Ba6SbSe2I3 (#12)
functional: r2SCAN+rVV10
ħω_p: 2.92 eV
RMS Fermi velocity: 6.07 ×10⁵ m/s
resistivity–mean free path product (ρλ): 35.7 ×10⁻¹⁶ Ω m²
smallest intraband plasma frequency: 2.73 eV
ħω_p (max): 3.02 eV
electrical resistivity times electron mean free path (ρ·λ) for transport along the best axis: 33.9 ×10⁻¹⁶ Ω m²

Rh3As2 (#11)
functional: r²SCAN
Im ε_inter at ħω = 3 eV: 15
Im ε_inter at ħω = 5 eV: 6.6

Pr3OsI3 (P21/m)
functional: r2SCAN+rVV10
average volume per atom: 35.5 A^3/atom

GaAl7N8 (Cm)
functional: HSE
calculated bandgap energy: 5.23 eV

Bi4PdNi2 (#12)
functional: r²SCAN
bandgap calculated with spin–orbit coupling (SOC): 0.00 eV

Rh3HfB (#221)
functional: r²SCAN
Hf 5d partial density of states at the Fermi level per eV per Hf atom: 0.001
Rh 4d partial density of states at the Fermi level per eV per Rh atom: 0.033
B 2p partial density of states at the Fermi level per eV per B atom: 0.001

Heusler Ni2MnGe (Fm-3m)
functional: r²SCAN
unscreened free-electron (Drude) plasma energy: 6.14 eV
energy of the lowest plasmon mode: 16.45 eV
solar-weighted absorptance of an optically thick sample: 44 %
luminous transmittance T_lum for a 10 nm thin film: 31 %
average interband ε₂ between 800 and 2500 nm: 11

Cd3SiO5 (#129)
functional: r²SCAN
ab-plane effective electron mass: 0.29 m_e
electron effective mass along c: 0.27 m_e